HfZr2N3 (P-3m1)
functional: GGA-PBEsol
lattice constant a: 3.205 Å
lattice constant c: 7.868 Å

Al₃AsSb₂ (P3m1, #156), (11-20) facet, 6.4 Å film
functional: GGA-PBE
remark: doubtful: it includes the strain energy of another functional's geometry
surface energy: 0.61 J/m²

Cd₃Hg₂SeTe₄ (I-4m2, #119), (100) facet, 9.3 Å film
functional: GGA-PBE
ionization potential: 5.16 eV

In₂GaAs₃ (P3m1, #156)
functional: PET-OMAD-S (machine-learned potential)
volume: 26.4 Å³ per atom

ZrO2 (Pca21)
functional: GGA-PBE
remark: doubtful: it includes the strain energy of another functional's geometry
energy of formation: -3.40 eV per atom
experimental value: ZrO2 (phase not stated): formation enthalpy -1097.5 kJ/mol (298 K)

ordered PbS₀.₅Se₀.₅ (R-3m, #166), neutral Pb-on-Se antisite, 28-atom cell, from the pure elements
functional: PET-OMAD-S (machine-learned potential)
defect formation energy: 2.46 eV

ordered In₀.₅Ga₀.₅As (P3m1, #156), (11-20) facet, 6.3 Å film
functional: r²SCAN+D3(BJ)
remark: doubtful: it includes the strain energy of another functional's geometry
surface energy: 0.68 J/m²

GaAl6N7 (R3m), Hg substituting for Al (site 4 of 6), 16.7% Hg
functional: GGA-PBEsol
lattice constant a: 3.132 Å
lattice constant c: 55.98 Å
mean distance from the doped site to its 4 nearest neighbours: 2.249 Å
change in volume per atom: 6.740 %